First-principles data

compound; method; remark; high-pressure-limit log₁₀(reaction efficiency per collision) at 100 °C; high-pressure-limit log₁₀(reaction efficiency per collision) at 200 °C; high-pressure-limit log₁₀(reaction efficiency per collision) at 300 °C; high-pressure-limit log₁₀(reaction efficiency per collision) at 400 °C
the gas-phase protolysis SiH2FI + HF → SiH2F2 + HI; transition-state theory with Eckart tunneling on ωB97M-V//ωB97X-D3(BJ); this method missed its lab check on rates; -15.4; -13.0; -11.4; -10.3
the gas-phase silylation Hf(N(CH3)2)3Cp + SiH4 → Hf(N(CH3)2)2(SiH3)Cp + HN(CH3)2; transition-state theory with Eckart tunneling on ωB97M-V//ωB97X-D3(BJ); not checked against measurements; -21.5; -18.0; -15.6; -13.9
exchange reaction SiH3N(CH3)2(g) + TiCl4(g) → SiH2ClN(CH3)2(g) + TiHCl3(g); transition-state theory with Eckart tunneling on ωB97M-V//ωB97X-D3(BJ); not checked against measurements; -13.7; -12.2; -11.3; -10.6
the gas-phase addition MoO2Br2 + HBr → MoO(OH)Br3; transition-state theory with Eckart tunneling on ωB97M-V//ωB97X-D3(BJ); "not checked against measurements; part of the path wasn't followed, so the barrier may be higher; may be far slower at low pressure"; -12.7; -11.0; -9.8; -9.0
the gas-phase protolysis WOF2I2 + HI → WOFI3 + HF; transition-state theory with Eckart tunneling on ωB97M-V//ωB97X-D3(BJ); this method missed its lab check on rates; -14.6; -12.4; -10.9; -9.9
protonolysis reaction SiH2IOH(g) + H2O(g) → SiH2(OH)2(g) + HI(g); transition-state theory with Eckart tunneling on ωB97M-V//ωB97X-D3(BJ); this method missed its lab check on rates; -11.2; -9.8; -8.9; -8.3
protonolysis reaction W(CH3O)Br4(g) + CH3OH(g) → W(CH3O)2Br3(g) + HBr(g); transition-state theory with Eckart tunneling on ωB97M-V//ωB97X-D3(BJ); "this method missed its lab check on rates; overstated, as the saddle lies below the reactants; strong spin-orbit coupling is left out"; -3.4; -4.0; -4.3; -4.5
the gas-phase protolysis MoOCl3 + (CH3)3CNH2 → MoO((CH3)3CNH)Cl2 + HCl; transition-state theory with Eckart tunneling on ωB97M-V//ωB97X-D3(BJ); "this method missed its lab check on rates; the pair may be trapped as a complex"; -9.5; -8.9; -8.4; -8.1